Computed values

Formula & System & Functional & Remark & Arrhenius activation energy of molecular desorption at 250 °C [eV] & log10(k_des/s⁻¹) for molecular desorption at 150 °C & log10(k_des/s⁻¹) for molecular desorption at 250 °C & log10(k_des/s⁻¹) for molecular desorption at 350 °C \\
\hline
OH-terminated amorphous SiO2 (4.1 OH nm⁻²) & HfCl4 adsorbed on a full inhibitor layer of trimethoxy(propyl)silane (bound by Si(nPr)(OMe)3 + H* → SiC5H13O2* + CH4O; 2.8 per nm²), 1.45 nm² surface unit cell & transition-state theory on optB88-vdW//r2SCAN+rVV10 & not checked against measurements; one patch of a glass that a learned potential made; the slab has a lower form; with estimated vibrations & 1.02 & 6.9 & 9.2 & 10.8 \\
β-Si3N4(0001) slab carrying 6.0 OH and 6.0 NH surface groups per nm² & tricarbonyl(2,3-dimethylbutadiene)ruthenium adsorbed, 1.50 nm² surface unit cell & transition-state theory on optB88-vdW//r2SCAN+rVV10 & not checked against measurements; the slab has a lower form & 0.68 & 10.1 & 11.7 & 12.8 \\